InGaPAs (space group P-4m2, #115), ε_biax = +0.75% in the (001) plane / GFN1-xTB (tight binding) (remark: without LO-TO splitting) / highest-frequency Γ mode without LO–TO splitting: 345 cm^-1
In3Al3P4As2 (space group Cm) / PBEsol / computed Eg (direct): 1.072 eV
Cr4C3N (space group Pm-3m, #221) / PET-OMat-S (machine-learned potential) (remark: not the ground state) / ΔHf: -0.01 eV/atom
ordered Sn0.125Ge0.125Si0.75 (space group P-42m, #111), at p = 2 GPa / GFN1-xTB (tight binding) / average volume per atom: 22.8 Å³/atom